Crystal; Symmetry; System; Method; Remark; Result
YZn2; Imma; -; PBEsol; -; mean atomic volume 19 Å3/atom
KI5O13; C2, #5; -; PBEsol; -; magnetization M 0.0 μB/atom
TlGeBr3; R-3, #148; -; PBE; -; "theoretical density 4.21 g/cm³; energy relative to competing phases -7 meV per atom; cohesive energy per atom 2.69 eV/atom"
LaLuSe3; Cmcm, #63; -; DD-r2SCANH with spin-orbit coupling; -; computed E_g 1.3 eV
ThAsSe; P4/nmm; -; r2SCAN; -; "hyperbolic bandwidth 1.10 eV; chroma 10; color coordinate L* 58; CIE a* 3; b* -9; minimum ħω_p over polarizations 1.15 eV"
RbF·H2O; Pnma, #62; -; r2SCAN; -; "theoretical density 2.95 g/cm³; energy relative to competing phases -12 meV per atom; cohesive energy per atom 3.63 eV/atom"
Li2InPb; Fm-3m, #225; -; PBEsol; -; ΔE_f -0.3 eV/atom
CsTl(IO3)2; R3m, #160; -; r2SCAN; without LO-TO splitting; maximum zone-center phonon frequency (no LO-TO splitting) 792 cm^-1
ilmenite-type CaSnO3; -; -; r2SCAN; -; "ω_max(Γ) without LO-TO splitting 624 cm^-1; dominant Raman peak position (120–400 cm⁻¹ window) 158 cm^-1; absolute Raman efficiency of the dominant line in the 120–400 cm⁻¹ window 18.8 10⁻⁹ per cm and steradian; combined scattering efficiency of all Raman peaks from 120 to 400 cm⁻¹ (longitudinal optical phonons omitted) 79.5 10⁻⁹ per cm and steradian; integrated intensity of the strongest Raman peak between 120 and 400 cm⁻¹ relative to the whole spectrum 8 %"
AcAgBi2; P4/nmm, #129; -; r2SCAN+rVV10; -; "theoretical density 10.42 g/cm³; cohesive energy per atom 3.70 eV/atom; density of states at the Fermi level 0.277 per eV per atom"
K2AgInP2; Ibam, #72; -; r2SCAN+rVV10; -; "theoretical density 3.73 g/cm³; energy relative to competing phases 39 meV per atom; cohesive energy per atom 2.88 eV/atom"
BaPt2P4; I4/mmm; element: Pt; r2SCAN, with a core hole; -; "average Pt 4f7/2 binding energy (core-hole method) 72.23 eV; maximum Pt 4f7/2 BE difference between sites 0.00 eV"